formula, symmetry, case, functional, remark, result
Co3Mn, "R-3m, no. 166", -1.5% biaxial strain in the (0001) plane, SevenNet-0 (machine-learned potential), -, elastic strain energy 6.803 meV per atom; average in-plane stress (σxx + σyy)/2 (tensile > 0) -7.686 GPa
Co3Ge2Se2, R-3m, +1.2% uniaxial strain along [0001], PET-OMat-S (machine-learned potential), -, elastic strain energy 0.793 meV per atom; stress along the uniaxial loading direction (positive for tension) 1.327 GPa
Pd4Se3S5, R3, +1% biaxial strain in the (10-10) plane, PET-OMat-S (machine-learned potential), -, elastic strain energy 0.824 meV per atom; average in-plane stress (σxx + σyy)/2 (tensile > 0) 0.771 GPa
GaIn5NAs5, "Cm, no. 8", +1.5% uniaxial strain along [001], PET-OMat-S (machine-learned potential), -, elastic strain energy 1.121 meV per atom; stress along the uniaxial loading direction (positive for tension) 0.912 GPa
Ta2NbVO10, Pm, "-2.4% biaxial strain in the (001) plane, other dimensions held", PET-OMat-S (machine-learned potential), -, elastic strain energy 18.33 meV per atom; average in-plane stress (σxx + σyy)/2 (tensile > 0) -9.642 GPa
ZnCd5S3Se3, "P3m1, no. 156", +1% biaxial strain in the (0001) plane, Stillinger-Weber (force field), -, elastic strain energy 2.000 meV per atom; average in-plane stress (σxx + σyy)/2 (tensile > 0) 1.249 GPa
ordered In0.25Ga0.625Al0.125P, "P3m1, no. 156", +3% uniaxial strain along [1-100], GFN1-xTB (tight binding), -, elastic strain energy 6.005 meV per atom; stress along the uniaxial loading direction (positive for tension) 2.786 GPa
AlMo4C3, "P6_3/mmc, no. 194", +1.5% uniaxial strain along [11-20], PET-OMAD-S (machine-learned potential), -, elastic strain energy 1.799 meV per atom; stress along the uniaxial loading direction (positive for tension) 3.354 GPa
Ti2PbSrO6, "P4/mmm, no. 123", "+1% biaxial strain in the (001) plane, other dimensions held", MACE-MPA-0 (machine-learned potential), -, elastic strain energy 3.059 meV per atom; average in-plane stress (σxx + σyy)/2 (tensile > 0) 3.847 GPa
B2NP, "R3m, no. 160", +1% biaxial strain in the (0001) plane, SevenNet-0 (machine-learned potential), -, elastic strain energy 3.440 meV per atom; average in-plane stress (σxx + σyy)/2 (tensile > 0) 6.102 GPa
zinc-blende GaN, F-43m, +1% biaxial strain in the (001) plane, Stillinger-Weber (force field), -, elastic strain energy 2.316 meV per atom; average in-plane stress (σxx + σyy)/2 (tensile > 0) 3.209 GPa
Al4SrO7, "C2/c, no. 15", -3.6% uniaxial strain along [100], rigid-ion Morse (force field), -, elastic strain energy 6.019 meV per atom; stress along the uniaxial loading direction (positive for tension) -4.320 GPa
ordered Mg0.5Zn0.5O, "R-3m, no. 166", -2% uniaxial strain along [0001], MACE-MPA-0 (machine-learned potential), -, elastic strain energy 3.235 meV per atom; stress along the uniaxial loading direction (positive for tension) -5.172 GPa
Zn2MgTe3, "Cm, no. 8", +2% uniaxial strain along [100], r²SCAN, -, elastic strain energy 2.025 meV per atom; stress along the uniaxial loading direction (positive for tension) 1.071 GPa
Sn, "Imma, no. 74", -3% biaxial strain in the (001) plane, PET-OMAD-S (machine-learned potential), doubtful, elastic strain energy 18.77 meV per atom; average in-plane stress (σxx + σyy)/2 (tensile > 0) -3.827 GPa
W2InCuO8, "C2/c, no. 15", +0.5% biaxial strain in the (001) plane, GGA-PBEsol, -, elastic strain energy 0.222 meV per atom; average in-plane stress (σxx + σyy)/2 (tensile > 0) 0.956 GPa
Al3Ga4As7, "Cm, no. 8", -1.2% biaxial strain in the (100) plane, MACE-MPA-0 (machine-learned potential), -, elastic strain energy 3.192 meV per atom; average in-plane stress (σxx + σyy)/2 (tensile > 0) -1.837 GPa
ordered Ga0.5Al0.5N, "P3m1, no. 156", -0.8% biaxial strain in the (11-20) plane, CHGNet 0.3.0 (machine-learned potential), -, elastic strain energy 1.233 meV per atom; average in-plane stress (σxx + σyy)/2 (tensile > 0) -2.091 GPa
Ga2AlP3, P3m1, -1.2% uniaxial strain along [1-100], GGA-PBE, -, elastic strain energy 1.208 meV per atom; stress along the uniaxial loading direction (positive for tension) -1.515 GPa
ordered Zn0.5Cd0.5Se0.5Te0.5, "P3m1, no. 156", +1% biaxial strain in the (11-20) plane, GGA-PBEsol, -, elastic strain energy 1.286 meV per atom; average in-plane stress (σxx + σyy)/2 (tensile > 0) 0.825 GPa
wurtzite GaSb, P63mc, -0.5% biaxial strain in the (0001) plane, PET-OMAD-S+D3(BJ) (machine-learned potential), -, elastic strain energy 0.481 meV per atom; average in-plane stress (σxx + σyy)/2 (tensile > 0) -0.582 GPa
TiHf2S6, "C2/m, no. 12", -1% biaxial strain in the (001) plane, PBE+D3(BJ), -, elastic strain energy 2.451 meV per atom; average in-plane stress (σxx + σyy)/2 (tensile > 0) -1.803 GPa
SbSBr, Pnma, +2.25% biaxial strain in the (001) plane, PBE+D3(BJ), -, elastic strain energy 3.374 meV per atom; average in-plane stress (σxx + σyy)/2 (tensile > 0) 0.927 GPa
Al7Cu3Co4, "P3m1, no. 156", -1.6% uniaxial strain along [11-20], MACE-MPA-0 (machine-learned potential), -, elastic strain energy 1.351 meV per atom; stress along the uniaxial loading direction (positive for tension) -2.155 GPa